{"formula": "ZnSnO3", "sg": "R32", "case": "Al substituting for Sn, 1 in 8", "xc": "DFT (PBE)", "cell length a [Å]": 5.306, "c-axis length [Å]": 14.31, "average distance from the impurity site to the 6 nearest atoms [Å]": 1.971, "relative variation of the volume per atom [%]": -2.258}